Calculated properties

HSE06 predicts that a F-for-O substitution adjacent to a Ba-for-Hf substitution in baddeleyite-type HfO2 (remark: the host may rearrange around Ba_Hf–F_O(+1)) has a metastable transition level above valence band (+1/0) of 1.43 eV and a metastable transition level below conduction band (+1/0) of 4.26 eV.